Calculated properties

amorphous In-Ga oxide (In:Ga = 1:5), O atom (bonded to 3 Ga; 3.90 Å from the defect) at an O vacancy holding one H (charge -1; as H on metal; the missing O was bonded to 1 In and 2 Ga; nearest metals Ga at 1.4 Å, Ga at 1.6 Å, In at 2.4 Å, Ga at 2.8 Å and Ga at 3.4 Å) / r2SCAN (remark: such values missed their lab check; a learned potential made the glass; metals trap two of the electrons, and in HSE06 such forms are almost never as stable as charge +1) / ¹⁷O C_Q 5.04 MHz / EFG asymmetry parameter η 0.13
amorphous Ga-Zn oxide (Ga:Zn = 1:1), O atom (bonded to 2 Ga and 1 Zn at 1.84 to 1.98 Å), defect-free, quenched sample 3 / r2SCAN (remark: such values missed their lab check; a learned potential made the glass) / ¹⁷O C_Q 4.36 MHz / EFG asymmetry parameter η 0.52
amorphous ternary oxide containing indium and gallium in a mole ratio of 1 to 2, O atom (bonded to 2 In and 2 Ga at 1.86 to 2.62 Å), defect-free, melt-quenched sample 3 / HSE06 on r²SCAN geometries (remark: such values missed their lab check; a learned potential made the glass) / ¹⁷O C_Q -2.85 MHz
amorphous ternary oxide containing gallium and zinc in a mole ratio of 1 to 5, O atom (bonded to 1 Ga and 2 Zn; 1.74 Å from the defect) at interstitial H (charge -1; as a hydroxyl; nearest metals Zn at 2.3 Å, Zn at 2.3 Å, Zn at 2.4 Å, Zn at 2.6 Å and Zn at 2.9 Å) / LAK on r²SCAN geometries (remark: such values missed their lab check; a learned potential made the glass; it may ionize in a larger cell; metals trap two of the electrons, and in HSE06 such forms are almost never as stable as charge +1; includes a lasting rearrangement of the glass) / ¹⁷O C_Q 3.94 MHz
a-InGaZnO (In:Ga:Zn = 2:1:2), O atom (bonded to 2 In and 1 Zn; 3.22 Å from the defect) at an O vacancy (charge +2; the missing O was bonded to 1 In, 1 Ga and 2 Zn; nearest metals Ga at 2.1 Å, Zn at 2.4 Å, In at 2.6 Å, Zn at 2.8 Å and In at 3.1 Å) / HSE06 on r²SCAN geometries (remark: such values missed their lab check; a learned potential made the glass; includes a lasting rearrangement of the glass) / ¹⁷O C_Q 4.15 MHz
a-InGaZnO (In:Ga:Zn = 5:1:3), O atom (bonded to 1 In and 2 Ga; 1.82 Å from the defect) at interstitial H (charge -1; as a hydroxyl; nearest metals Zn at 2.6 Å, In at 2.6 Å, Ga at 2.6 Å, Zn at 2.6 Å and Ga at 2.7 Å) / HSE06 on r²SCAN geometries (remark: such values missed their lab check; a learned potential made the glass; it may ionize in a larger cell; metals trap two of the electrons, and in HSE06 such forms are almost never as stable as charge +1; includes a lasting rearrangement of the glass) / ¹⁷O C_Q 5.02 MHz
amorphous In-Ga-Zn oxide (In:Ga:Zn = 1:3:6), O atom (bonded to 2 Ga and 2 Zn; 3.47 Å from the defect) at an O vacancy holding one H (charge +1; as H on metal; the missing O was bonded to 1 Ga and 3 Zn; nearest metals Zn at 1.8 Å, Zn at 1.8 Å, Zn at 2.7 Å, Zn at 2.9 Å and Ga at 2.9 Å) / r2SCAN (remark: such values missed their lab check; a learned potential made the glass; includes a lasting rearrangement of the glass) / ¹⁷O C_Q 1.17 MHz / EFG asymmetry parameter η 0.88
a-InGaZnO (In:Ga:Zn = 3:1:1), O atom (bonded to 4 In; to 3 In without the defect; 3.84 Å from the defect) at interstitial H (charge -1; as a hydroxyl; nearest metals Zn at 2.3 Å, In at 2.4 Å, In at 2.5 Å, In at 3.0 Å and In at 3.2 Å) / r2SCAN (remark: such values missed their lab check; a learned potential made the glass; it may ionize in a larger cell; metals trap two of the electrons, and in HSE06 such forms are almost never as stable as charge +1) / ¹⁷O C_Q 3.00 MHz / EFG asymmetry parameter η 0.44
amorphous In-Zn oxide (In:Zn = 5:1), O atom (bonded to 1 In and 3 Zn; to 2 In and 2 Zn without the defect; 2.79 Å from the defect) at an O vacancy holding two H (charge 0; as two H on metals; the missing O was bonded to 3 In; nearest metals In at 2.0 Å, In at 2.1 Å, In at 2.2 Å, In at 3.3 Å and Zn at 3.3 Å) / LAK on r²SCAN geometries (remark: such values missed their lab check; a learned potential made the glass) / ¹⁷O C_Q -1.91 MHz
amorphous In2O3, O atom (bonded to 4 In; 3.82 Å from the defect) at interstitial H (charge -1; as a hydroxyl; nearest metals In at 2.6 Å, In at 2.7 Å, In at 2.7 Å, In at 2.7 Å and In at 2.9 Å) / HSE06 on r²SCAN geometries (remark: such values missed their lab check; a learned potential made the glass; it may ionize in a larger cell; metals trap two of the electrons, and in HSE06 such forms are almost never as stable as charge +1) / ¹⁷O C_Q -1.03 MHz
a-InGaZnO (In:Ga:Zn = 3:2:1), O atom (bonded to 1 In, 1 Ga and 1 Zn; 3.23 Å from the defect) at interstitial H (charge -1; as a hydroxyl; nearest metals Ga at 2.3 Å, Ga at 2.6 Å, Zn at 2.6 Å, Ga at 2.7 Å and In at 2.9 Å) / LAK on r²SCAN geometries (remark: such values missed their lab check; a learned potential made the glass; it may ionize in a larger cell; metals trap two of the electrons, and in HSE06 such forms are almost never as stable as charge +1) / ¹⁷O C_Q -3.72 MHz
amorphous In-Ga oxide (In:Ga = 1:1), O atom (bonded to 2 In and 1 Ga at 1.88 to 2.17 Å), defect-free, quenched sample 8 / r2SCAN (remark: such values missed their lab check; a learned potential made the glass) / ¹⁷O C_Q 5.63 MHz / EFG asymmetry parameter η 0.53
amorphous ternary oxide containing gallium and zinc in a mole ratio of 5 to 1, O atom (bonded to 2 Ga and 1 Zn; 3.34 Å from the defect) at interstitial H (charge -1; as H on metal; nearest metals Ga at 1.6 Å, Zn at 2.0 Å, Ga at 3.1 Å, Zn at 3.1 Å and Zn at 3.2 Å) / HSE06 on r²SCAN geometries (remark: such values missed their lab check; a learned potential made the glass; usually not the lowest form at this charge; includes a lasting rearrangement of the glass) / ¹⁷O C_Q 5.06 MHz
a-InGaZnO (In:Ga:Zn = 2:3:1), O atom (bonded to 1 In and 2 Ga; 2.98 Å from the defect) at interstitial H (charge +1; as a hydroxyl; nearest metals Ga at 2.6 Å, Zn at 2.6 Å, In at 2.7 Å, In at 2.7 Å and In at 2.7 Å) / LAK on r²SCAN geometries (remark: such values missed their lab check; a learned potential made the glass; the structure isn't a minimum in HSE06; includes a lasting rearrangement of the glass) / ¹⁷O C_Q 4.98 MHz
amorphous In-Ga oxide (In:Ga = 2:1), O atom (bonded to 3 In and 1 Ga; 2.40 Å from the defect) at interstitial H (charge -1; as H on metal; nearest metals Ga at 1.7 Å, In at 1.9 Å, Ga at 3.0 Å, In at 3.2 Å and In at 3.4 Å) / LAK on r²SCAN geometries (remark: such values missed their lab check; a learned potential made the glass; the structure isn't a minimum in HSE06; usually not the lowest form at this charge) / ¹⁷O C_Q -2.22 MHz
amorphous In-Zn oxide (In:Zn = 1:5), O atom (bonded to 1 In and 3 Zn; 3.21 Å from the defect) at interstitial H (charge +1; as a hydroxyl; nearest metals Zn at 2.4 Å, Zn at 2.6 Å, Zn at 2.6 Å, Zn at 2.8 Å and Zn at 2.9 Å) / LAK on r²SCAN geometries (remark: such values missed their lab check; a learned potential made the glass; includes a lasting rearrangement of the glass) / ¹⁷O C_Q -2.02 MHz